- MgRh2IrB (space group No. 123): DFT-r2SCAN interband ε2 (3 eV) 15, interband ε2 (5 eV) 6.3
- Y3Rh2Si3 (space group Cmcm): DFT-r2SCAN interband ε2 (0.5 eV) 29, interband ε2 (0.75 eV) 33, interband ε2 (1 eV) 26, interband ε2 (1.25 eV) 23, interband ε2 (1.5 eV) 22, interband ε2 (2 eV) 15